Computed values

Q: What does BEEF-vdW on rescaled rev-vdW-DF2 geometries give for the hexagonal MoSi2(10-11) surface (Si-terminated) containing one N-on-Mo point defect at a depth of 1.2 Å (N relaxes off the site) (remark: the same calculation in rev-vdW-DF2 missed its lab check on pure metals)?
A: The E_subst for N replacing Mo, with μ(N) = E(NH3, gas) − (3/2)E(H2, gas) and μ(Mo) = E(solid Mo) per atom is 1.87 eV and the energy of the impurity at this site relative to the same kind of site 4.6 Å deep (negative means more stable here) is -2.81 eV.

Task: estimate the rev-vdW-DF2 with HSE06 band edges result for interstitial Li (Li_i) in GaN (with the pure elements as reservoirs) (remark: a lower state may be missing; not checked against measurements).
Answer: formation energy ΔEf with the Fermi level at the center of the bandgap 0.30 eV and preferred defect charge q with the electron chemical potential at mid-gap 1 e

Q: What does DD-r2SCAN give for a Cr-on-Si substitution (Cr_Si) in orthorhombic Si2N2O (No. 36) (in its lowest form at each charge) (remark: not checked against measurements)?
A: The relaxation volume ΔV_rel of the 0 charge state is 5.2 Å³.

Task: estimate the HSE06 ΔSCF result for an added F atom (bonded to 1 C at 1.43 Å; 0.6 Å into the amorphous SiO2 from the interface at the C face (000-1) of 4H-SiC) at a C dangling bond (backed by three Si) with added F (charge -2; 0.1 Å into the 4H-SiC from the interface at the C face (000-1) of 4H-SiC) in a stack of SiO2 on the polar faces of 4H-SiC (model 3) (remark: atoms' shifts narrowly missed their lab check; one small model of the interface).
Answer: F 1s BE (vs. 4H-SiC VBM, calibrated to one measured line) 682.97 eV

Task: estimate the r2SCAN+rVV10 result for RuO4 adsorbed on AlN(0001) fully covered by NH2 and NH3 in a 3:1 ratio, one per top Al site (1.00 nm² cell) (remark: not checked against measurements; the polar slab has an unscreened field).
Answer: molecular adsorption energy (negative if bound) -0.50 eV

Task: estimate the DD-PBE0 result for the N-for-O substitution in amorphous In-Zn oxide with 5 In to every 1 Zn (at an O site originally bonded to In at 2.04 Å, In at 2.07 Å, In at 2.11 Å) (remark: a learned potential made the glass; not checked against measurements, and a related check on crystals missed; one site in one model).
Answer: reaction energy ΔE for V_O (charge 0) + ½N2 → filled site (charge -1) with EF at the conduction band minimum (negative if favourable) 1.62 eV and reaction energy ΔE for V_O (charge +2) + ½N2 → filled site (charge -1) with EF at the conduction band minimum (negative if favourable) 1.26 eV

Task: estimate the HSE06 on r2SCAN geometries result for an In atom (bonded to 6 O; 2.71 Å from the defect) at interstitial H (charge +1; as a hydroxyl; nearest metals Zn at 2.4 Å, In at 2.7 Å, In at 2.9 Å, Zn at 2.9 Å and In at 2.9 Å) in amorphous InGaZnO4 (remark: such values missed their lab check, which had only other elements; a learned potential made the glass; includes a lasting rearrangement of the glass).
Answer: quadrupole coupling constant C_Q of ¹¹⁵In -223 MHz

Q: What does r2SCAN+rVV10 give for a 5-layer stack of WSe2 in AbA BcB CbC BaB AbA stacking (sites lettered from the bottom, anions in capitals) (remark: not checked against measurements)?
A: The mean on-site electrostatic potential of layer 5 with respect to that of layer 4 (layers labeled from the bottom) is -7.9 mV and the transferred electron density Δn from layer 4 (lower) to layer 5 (upper) is 0.08 ×10¹² cm⁻².

Q: What does transition-state theory on r2SCAN+rVV10 give for the reaction Si-C + HF → Si-F + H-C of one molecule with one Si-C bond in silicon oxycarbide (amorphous, 9 at% C, 0 at% H, model formula Si42C10O64) (at one 1.98 Å bond picked for a low product, with the attacked Si bonded to 3 O and 1 C, and the leaving C to 4 Si at angles of 108°, 108° and 120° to the bond) (remark: not checked against measurements; the glass is a bond-switching model; no tunnelling or back reaction)?
A: The log₁₀ A (pre-exponential factor A in s⁻¹, with zero-point correction, 900 °C) is 12.4.

Q: What does r2SCAN+rVV10//rev-vdW-DF2 give for the reaction SiH2I* → SiHI* + H* on Si-terminated Mo5Si3(110) (remark: the same calculation in rev-vdW-DF2 missed its lab check)?
A: The Ea from the adsorbed reactant is 0.76 eV.

Q: What does a collision-limit estimate on CCSD(T)//PBE0-D3(BJ) give for the gas-phase reaction CuCl(thf) → CuCl + THF (thf: tetrahydrofuran) (remark: not checked against measurements)?
A: The upper bound on log10(k∞/s⁻¹) at 200 °C is -0.5, the upper bound on log10(k∞/s⁻¹) at 300 °C is 2.6 and the upper bound on log10(k∞/s⁻¹) at 400 °C is 4.8.

Task: estimate the r2SCAN ΔSCF on HSE06 geometries result for an O atom (bonded to 3 Hf at 2.01 to 2.13 Å; 0.1 Å from the defect's centre; 4.3 Å into the amorphous HfO2 from the interface) at an O vacancy (charge +2; 4.2 Å into the amorphous HfO2 from the interface) in a stack of HfO2 on (001)-oriented Si (remark: atoms' shifts narrowly missed their lab check; one small model of the interface; includes a wider rearrangement of the stack; atoms move off their sites; the defect has rebonded away from its first site; not converged with the cell's size).
Answer: O 1s BE shift (reference: mean peak position inside the amorphous HfO2, defect absent) 0.83 eV

Q: What does r2SCAN ΔSCF on r2SCAN+rVV10 geometries give for an I atom (bonded to C, and to Hf of the surface) of intact adsorbed EtI on OH-terminated amorphous HfO2 (6.7 OH nm⁻²) (coverage 0.84 per nm²) (remark: not checked against measurements; one small patch, and a learned potential made the glass)?
A: The core-level I 3d5/2 binding-energy shift (relative to I bonded to C in gaseous EtI) is -0.95 eV, the initial-state part of the I 3d5/2 shift (relative to I bonded to C in gaseous EtI) is 0.39 eV and the final-state (screening) part of the I 3d5/2 shift (relative to I bonded to C in gaseous EtI) is -1.34 eV.

Q: What does scalar-relativistic ωB97M-V give for the B + Ag system (two neutral atoms in free space) (lowest electronic state found, relative to the separate atoms) (remark: not checked against measurements)?
A: The interaction energy at a separation of 0.4 Å is 923.1 eV, the interaction energy at a separation of 0.45 Å is 673.3 eV, the interaction energy at a separation of 0.5 Å is 504.7 eV, the interaction energy at a separation of 0.6 Å is 296.1 eV, the interaction energy at a separation of 0.7 Å is 170.7 eV and the interaction energy at a separation of 0.8 Å is 98.24 eV.

Task: estimate the scalar-relativistic r2SCAN result for the Li + F system (two neutral atoms in free space) (lowest electronic state found, spin-unrestricted) (remark: spin-contaminated, so the true ground state's may differ).
Answer: difference between the numbers of majority- and minority-spin electrons at 0.1 Å 0.00, difference between the numbers of majority- and minority-spin electrons at 0.125 Å 0.00 and difference between the numbers of majority- and minority-spin electrons at 0.15 Å 0.00

Q: What does r2SCAN+rVV10//rev-vdW-DF2 give for surface-bound BN on silicon-terminated C54-TiSi2(111) (remark: the same calculation in rev-vdW-DF2 missed its lab check; the surface itself rearranges)?
A: The formation energy referenced to gas-phase BH3, NH3 and H2 is -0.81 eV.